{"compound": "hexagonal CuAgY2O4", "space_group": "P-6m2", "system": "mobile holes (h⁺)", "method": "r²SCAN+SOC", "Seebeck coefficient at 900 K and a carrier concentration of 1e+18 cm⁻³ [μV/K]": 812, "Seebeck coefficient at 900 K and a carrier concentration of 1e+19 cm⁻³ [μV/K]": 613, "Seebeck coefficient at 900 K and a carrier concentration of 1e+20 cm⁻³ [μV/K]": 414, "Seebeck coefficient at 900 K and a carrier concentration of 1e+21 cm⁻³ [μV/K]": 212}
{"compound": "chalcopyrite GaAs0.5P0.5", "method": "r2SCAN meta-GGA", "root-mean-square displacement of Ga along one axis at 0 K [Å]": 0.042, "root-mean-square displacement of As along one axis at 0 K [Å]": 0.039, "root-mean-square displacement of P along one axis at 0 K [Å]": 0.047}
{"compound": "orthorhombic MgBaTe2O7", "space_group": "Ama2", "method": "r2SCAN meta-GGA", "root-mean-square displacement of Ba along one axis at 0 K [Å]": 0.038, "root-mean-square displacement of Mg along one axis at 0 K [Å]": 0.050, "root-mean-square displacement of Te along one axis at 0 K [Å]": 0.031, "root-mean-square displacement of O along one axis at 0 K [Å]": 0.058}
{"compound": "ScAuGe", "space_group": "P63mc", "method": "r2SCAN meta-GGA", "rms displacement of Sc along c at 298 K [Å]": 0.086, "rms vibrational amplitude of scandium in a direction perpendicular to c at 298 K [Å]": 0.087, "rms displacement of Au along c at 298 K [Å]": 0.099, "rms vibrational amplitude of gold in a direction perpendicular to c at 298 K [Å]": 0.087, "rms displacement of Ge along c at 298 K [Å]": 0.082, "rms vibrational amplitude of germanium in a direction perpendicular to c at 298 K [Å]": 0.080}